Calculated properties

Crystal, Symmetry, System, Functional, Remark, Result
monoclinic HfO2(001) hydroxylated to 7.6 bridging OH/nm², -, "reaction O-AlMe2* + H2O → O-AlMe(OH)* + CH4 (co-reactant's ligand exchange; following O-H* + AlMe3 → O-AlMe2* + CH4; the grafted Al is bonded to two O and one OH of the surface), 1.06 nm² cell", r2SCAN+rVV10, -, length of the new Al-O bond in the product 1.74 Å
amorphous indium zinc oxide with an atomic In:Zn ratio of 1:2, -, "Zn atom (bonded to 4 O; to 5 O without the defect; 3.53 Å from the defect) at interstitial H (charge -1; as a hydroxyl; nearest metals Zn at 2.7 Å, In at 2.7 Å, Zn at 2.8 Å, Zn at 3.1 Å and Zn at 3.1 Å)", r²SCAN, "not checked against measurements; a learned potential made the glass; it may ionize in a larger cell; metals trap two of the electrons, and in HSE06 such forms are almost never as stable as charge +1; includes a lasting rearrangement of the glass; without the cell's charged background, about 0.2 eV higher per unit of positive charge; with the core hole its sign may differ", initial-state Zn 1s binding-energy shift (relative to its element's mean in the defect-free film) 0.27 eV; initial-state Zn 1s binding-energy shift (relative to the same atom without the defect) -0.24 eV
the reaction RhCl(PF3)2* → Rh(PF3)2* + Cl* on Rh(211) precovered with 7.9 O per nm², -, 1.78 nm² cell, r2SCAN+rVV10//rev-vdW-DF2, "the same calculation in rev-vdW-DF2 missed its lab check on clean surfaces' barriers; the barrier may be far too high, as the path may not begin at the reactant's lowest pose; the saddle has no imaginary mode on a rigid slab; the layer rearranges into a higher form than its reference, and a lower one may exist; the slab's lower magnetic state isn't used", energy of the transition state relative to the gas-phase reactant -2.62 eV
a-InGaZnO (In:Ga:Zn = 1:3:2), -, "Ga atom (with a share of the trapped electrons; neighbours O at 1.84, 1.85 and 1.90 Å; nearest metal Ga at 2.66 Å; 1.54 Å from the defect) at an O vacancy (charge 0; the missing O was bonded to 2 Ga and 1 Zn; nearest metals Ga at 1.5 Å, Ga at 1.6 Å, Zn at 1.9 Å, Ga at 3.5 Å and Zn at 3.5 Å)", r2SCAN ΔSCF, not checked against measurements; a learned potential made the glass, core-level Ga 2p binding-energy shift (relative to its element's mean in the defect-free film) -0.10 eV
"short-circuited metal/ferroelectric/metal stack of wurtzite Al0.67Sc0.33N (0001) on W(110), topped by Al(111)", -, "8 cation planes thick, ordered alloy with zigzag chains of the rarer cation, bcc W and fcc Al strained to fit the film, abrupt single-domain model, polarized toward the top interface", r2SCAN+rVV10, not checked against measurements, out-of-plane polarization in the film's middle as a share of the bulk's 101 %
bilayer of GaSe-type GaInS2 (S-Ga-In-S from the bottom) on SnS2 in AbC CbbC stacking, -, "sites lettered from the bottom, anions in capitals, strained to a common lattice", optB86b-vdW, not checked against measurements, energy relative to AbC AccA stacking 77.10 meV per unit cell; interlayer spacing between the facing atomic planes 3.696 Å; electrostatic potential step (vacuum above minus below) -337.4 mV
MgO, -, "Sc_Mg–Ga_Mg center, charge -1, spin 1/2, about C2v symmetry, nucleus: O with 5 Mg at 2.03 to 2.13 Å and 1 Sc at 2.20 Å, 2.2 Å from the atom with the most spin, mean of 2 alike", r2SCAN on HSE06 geometries, -, net spin on the atom (in its Voronoi cell) 0.041 electrons
elementary step SiI3N(C(CH3)(NCH3))(CH3)* → SiI2N(C(CH3)(NCH3))(CH3)* + I* on CoSi2(110) with mixed Co/Si termination, -, -, harmonic transition-state theory on RPBE//rev-vdW-DF2, the saddle has no imaginary mode on a rigid slab; DFT didn't follow the whole path, "log10 of the backward rate constant in s⁻¹ (300 °C, per site at unit coverages) -9.6; log10 of the reaction probability per collision from the gas (300 °C) -21.4"
unpassivated CaO(100) surface, -, "reaction Ca* + WCl6(g) → [1 W in Ca's place, with 4 Cl adsorbed]* + CaCl2(g) at a top Ca atom (originally bonded to 5 O), 1.37 nm² cell", ωB97M-V//r2SCAN+rVV10, not checked against measurements, reaction energy of the conversion -6.21 eV
rupture of the Si–O linkage of Si(OSiH3)(OH)2-OH (a molecular model of SiO2) on attack by HF together with HCl in water, -, "3 further explicit waters, etchant at 1 mol/L, its parts already together, an alternative to the lowest path found, associative path", DLPNO-CCSD(T)/CBS//B3LYP-D4 plus ωB97M-V/SMD solvation, this method missed its lab check, Gibbs energy barrier at 25 °C (largest rise from the reactants or any minimum reached first) 64.0 kJ/mol
"V_O defect in the interface region of a-HfO2 on a-SiO2, interface model 2", -, "5.3 Å into the amorphous SiO2 from interface 1, total charge 0, reaction: Si-Si + HF → Si-F + H-Si", r2SCAN+rVV10, one path at one site in one model; not checked against measurements, forward barrier 1.20 eV; reverse barrier 3.34 eV; reaction energy (final less initial state) -2.13 eV
InGaZnO4, P2/m, "Li_Zn–Hf_In center, Ga and Zn ordered in rows, charge +1, spin 1/2, on the In site with 6 O at a mean 2.19 Å, about C1 symmetry, nucleus: Hf with 7 O at 2.05 to 2.36 Å, part of the defect, 4.34 Å from the atom with the most spin", r2SCAN on HSE06 geometries, the isotropic part lacks core polarization, isotropic ¹⁷⁷Hf hyperfine coupling a -1.69 MHz; axial ¹⁷⁷Hf hyperfine coupling b (A∥ = a + 2b) 0.12 MHz